Calculated properties

| formula | space group | system | method | DOS within ~0.4 eV of E_F [states/eV per atom] |
|---|---|---|---|---|
| Zn3Ti3N | Fd-3m | In substituting for Zn (In_Zn) (6-fold site), sublattice concentration 1/12 | MS-PBEl | 0.671 |
| Sc6PAs5 | C2/m | Ge substituting for As (Ge_As) (site 3 of 3), sublattice concentration 1/20 | r²SCAN+SOC | 0.144 |
| Rh4ScLa2Ge3 | C222 | - | GGA-PBEsol | 0.609 |
| Zn8Ir4Ca | I4/mmm | - | rMS-RPBEl | 0.415 |